{"compound": "a-InGaZnO4 at a low density of 4.75 g/cm³", "system": "O atom (bonded to 2 In and 1 Ga; 1.91 Å from the defect) at interstitial H (charge -1; as a hydroxyl; nearest metals Ga at 2.3 Å, Zn at 2.4 Å, In at 2.6 Å, Zn at 2.9 Å and In at 3.0 Å)", "method": "r²SCAN", "remark": "not checked against measurements; a learned potential made the glass; metals trap two of the electrons, and in HSE06 such forms are almost never as stable as charge +1; without the cell's charged background, about 0.2 eV higher per unit of positive charge; with the core hole its sign may differ", "initial-state contribution to the O 1s binding energy shift from the average over O atoms in the defect-free film [eV]": -0.10, "initial-state O 1s core-level shift (CLS) from the same atom's binding energy in the pristine structure [eV]": -0.34}
{"compound": "gas-phase ion-pair formation e⁻ + MeOCH2CH2OMe → CH2OMe⁺ + CH2OMe⁻ (rearranged) + e⁻", "system": "parent molecule: 1,2-dimethoxyethane", "method": "CCSD(T)//ωB97X-D3(BJ)", "remark": "not checked against measurements", "thermochemical threshold at 0 K [eV]": 8.63}
{"compound": "gas-phase dissociative electron attachment e⁻ + GaMe2(NCO) → GaMe(NCO)⁻ + CH3", "method": "r2SCAN-D4//ωB97X-D3(BJ)", "remark": "not checked against measurements", "thermochemical threshold at 0 K [eV]": 1.15}
{"compound": "RhAl (rhodium aluminide)", "space_group": "Pm-3m, no. 221", "system": "unsupported Ø 0.57 nm nanowire with [110] axial orientation, made, periodic Al4Rh4 cell of 8 atoms, current parallel to the wire, at 300 K", "method": "r²SCAN", "remark": "not checked against measurements", "ballistic conductance at E − EF = -0.2 eV [G₀]": 4.79, "ballistic conductance at E − EF = -0.1 eV [G₀]": 4.05, "ballistic conductance at E − EF = +0.1 eV [G₀]": 3.98, "ballistic conductance at E − EF = +0.2 eV [G₀]": 4.01}
{"compound": "wurtzite Al0.75Sc0.25N with 25% Ga on the cation sublattice", "system": "stress-free, Al24Sc12Ga12N48 SQS supercell, one configuration", "method": "r2SCAN+rVV10", "mean Born effective charge of N, ⊥ c [e]": -2.72, "average cc component of the Born effective charge tensor of N [e]": -2.87}
{"compound": "clean β-Si3N4(10-10) with an adsorbed O atom", "system": "0.76 adsorbates per nm²", "method": "rev-vdW-DF2//r2SCAN+rVV10", "remark": "not checked against measurements; a bond of the surface opens", "adsorption energy, defined as E(adsorbate/surface) − E(surface) − E(free adsorbate) [eV]": -6.93, "adsorption energy relative to ½ O2 [eV]": -3.85}
{"compound": "zinc-blende gallium arsenide", "space_group": "F-43m, no. 216", "system": "Fe_Ga center, charge q = 0, 2S = 5, n_def = 1×10²⁰ cm⁻³", "method": "HSE06 (partly with r2SCAN force constants) + T-matrix and Boltzmann transport", "remark": "the same calculation in r2SCAN missed its lab check; leaves out scattering by the defect's spin or reorientation; the change in the bonds probably reaches beyond the atoms calculated", "κph at T = 200 K [W/m·K]": 55.4, "κph at T = 400 K [W/m·K]": 28.2, "κph at T = 600 K [W/m·K]": 18.5}
{"compound": "fluorine-covered rutile SnO2(110) carrying 4.7 terminally bound and 4.7 bridge-bonded F per nm², onto which 4.7 HF per nm² have been adsorbed", "system": "reaction HF(g) → HF(surface, split or whole), simulation cell with a 1.29 nm² cross-section parallel to the surface", "method": "RPBE//r2SCAN+rVV10", "remark": "not checked against measurements; a rebuilt layer, which a real surface needn't reach; sensitive to the slab's thickness", "average reaction energy from zero to this coverage [eV]": -0.27, "interval-averaged reaction energy (coverage from 3.1/nm² to the current coverage) [eV]": -0.21}
{"compound": "MoO(HCl)(NH2)Cl2 on Mo/N-terminated β-Mo2N(001)", "method": "rev-vdW-DF2", "q_ads (Bader) [e]": -1.28, "ΔΦ upon adsorption (1 adsorbate per 1.08 nm²) [eV]": 0.14, "highest harmonic wavenumber of the adsorbate [1/cm]": 3423}
{"compound": "clean W(110)", "system": "F atom (in F4Mo; bonded to Mo, and to W of the surface; one of 3 alike) of reacted MoF6 (split into F4Mo (on W) and 2 × F (on W)), adsorbate coverage of 0.88 per nm²", "method": "r2SCAN on r2SCAN+rVV10 geometries", "remark": "other products may be lower", "ground-state QTAIM charge of F [e]": -0.69, "F Bader charge (core-hole state, incl. hole charge) [e]": -0.04, "extra electrons in the adsorbate's Bader volumes with the core hole relative to the ground state (overestimate of charge transfer)": 0.64, "spread of the F 1s initial-state shifts across like atoms (highest minus lowest) [eV]": 0.34}
{"compound": "Pca2₁ ZrO2 with Zn on 3.12% and Mo on 3.12% of the cation sites", "system": "stress-free, Zr30ZnMoO64 SQS supercell, one configuration", "method": "LDA", "remark": "not checked against measurements", "mean optical dielectric constant": 5.66}
{"compound": "gaseous Co(CO)(NO)(PH3)", "system": "name: carbonyl(nitrosyl)(phosphine)cobalt", "method": "ωB97M-V//ωB97X-D3(BJ)", "remark": "not checked against measurements; unsure, as CCSD(T) disagrees; spin-contaminated", "vertical detachment energy of the anion [eV]": 1.34}
{"compound": "a-SiO2 (4.1 OH/nm²)", "system": "reaction O-H* + SiHCl3 → O-SiCl3* + H2 (first ligand exchange), calculated in a cell of 1.45 square nanometers", "method": "r2SCAN+rVV10", "remark": "one patch of a glass that a learned potential made", "energy of the slab's highest occupied state with respect to vacuum prior to reaction [eV]": -8.14, "position of the initial slab's lowest empty electronic state relative to E_vac [eV]": -1.94, "transition-state shift in the cell's outward dipole with respect to the surface before the reaction step [e Å]": -0.45}
{"compound": "substitutional Zn on the Sn site in a freestanding puckered SnS monolayer", "method": "dielectric-dependent range-separated hybrid r2SCAN", "remark": "depends on the cell's size; the defect holds the carrier little better than the perfect sheet does; one charge is never the lowest in HSE06 (negative U); such values missed their lab check", "donor level (+/0) above Ev [eV]": 0.28, "donor ionization energy (+/0) [eV]": 2.80, "vacuum-aligned ε(+1/0) [eV]": -5.39}
{"compound": "gas-phase dissociative ionization e⁻ + PCl2(NHMe) → PCl(NHMe)⁺ + Cl + 2 e⁻", "method": "CCSD(T)//ωB97X-D3(BJ)", "remark": "not checked against measurements", "thermochemical threshold at 0 K [eV]": 10.32}
{"compound": "gaseous RuCpEt(CO)2", "system": "name: dicarbonyl(cyclopentadienyl)(ethyl)ruthenium", "method": "ωB97X-D3(BJ)", "Ru Hirshfeld charge [e]": 0.33, "q_Hirshfeld(Cp) [e]": -0.02, "Hirshfeld (stockholder) charge of the coordinated ethyl group [e]": -0.17, "stockholder (Hirshfeld) charge on each carbon monoxide ligand [e]": -0.07}
{"compound": "free-standing HfO2 slab (parent phase: non-polar orthorhombic Pbcn, orientation: (111), cation layers: 2)", "system": "indexing cell: 4.9 × 5.7 × 5.2 Å, adsorbates: none", "method": "r2SCAN+rVV10", "remark": "not checked against measurements; the k-mesh can miss a band edge", "ionisation energy (mean of both faces) [eV]": 7.09, "mean electron affinity of the two faces [eV]": 2.71, "calculated energy gap (counting any surface states) [eV]": 4.38}
{"compound": "HfZrO4 (HZO)", "space_group": "Pc, no. 7", "system": "Ge_Hf center, polar orthorhombic phase, Hf and Zr in alternate (001) planes, charge -1, spin 1/2, about C1 symmetry, nucleus: Zr with 7 O at 2.06 to 2.29 Å, 3.45 Å from the atom with the most spin", "method": "HSE06", "remark": "this charge is never the stable one; the sign means little, as η is near 1", "quadrupole interaction constant eQV_zz/h for zirconium-91 [MHz]": 18.3, "nuclear quadrupole coupling asymmetry η": 0.94}
{"compound": "cleavage of hydrogen from surface-bound CH2NH, with CHNH and H both staying adsorbed, on Al3Ti(110) terminated by aluminum", "method": "r2SCAN+rVV10//rev-vdW-DF2", "remark": "not checked against measurements", "reaction energy for separately adsorbed reactants and products [eV]": 0.30}
{"compound": "gaseous SeBr(NH2)⁺", "system": "doublet, cation of: amidobromoselenium", "method": "ωB97X-D3(BJ)", "zero-point vibrational energy [eV]": 0.715, "lowest harmonic frequency [1/cm]": 174, "highest harmonic frequency [1/cm]": 3668}
{"compound": "the gas-phase dissociative ionization e⁻ + InH2I → InH2⁺ + I + 2 e⁻", "method": "CCSD(T)//ωB97X-D3(BJ)", "remark": "not checked against measurements", "thermochemical threshold at 0 K [eV]": 9.71}
{"compound": "Cu(100) + 7.9 Br/nm² (adsorbed on the bare surface)", "system": "removal of one surface atom as CuBr(g), simulation cell with a 1.01 nm² cross-section parallel to the surface", "method": "rev-vdW-DF2//r2SCAN+rVV10", "remark": "not checked against measurements; an upper bound", "ΔE_rem (minimum over sites found, any ligands supplied by the surface) [eV]": 3.14}
{"compound": "oxygen vacancy near the interface between a HfO2/SiO2 stack and Si0.75Ge0.25(001) strained to the silicon lattice", "system": "0.3 Å into the Si0.75Ge0.25 from interface 1, the upper (001) face of Si0.75Ge0.25 against SiO2, total charge +1, reaction: Si-H-Si → Si-Si + H on a nearby anion", "method": "HISS + transition-state theory with a kT/h prefactor", "remark": "one path at one site in one model; not checked against measurements", "log10(k_forward [s⁻¹]), ZPE included, at 125 °C": -17.2, "log10(k_forward [s⁻¹]), ZPE included, at 400 °C": -4.7}
{"compound": "Si on C's site near the interface of SiO2 on 4H-SiC(11-20)", "system": "3.7 Å into the 4H-SiC from interface 2, at a site bonded to 4 Si, Fermi level at the VBM of 4H-SiC, against Si and graphite", "method": "r²SCAN", "remark": "one site in one model; not checked against measurements", "formation energy of the defect with charge q = 0 [eV]": 4.05}